Cr1 Sb2 Zr5 (100) surface (I4/mcm) by the study of adsorption in HSE06 (starting from r2SCAN's structures) → adsorption energy of H by HSE06 -1.19 eV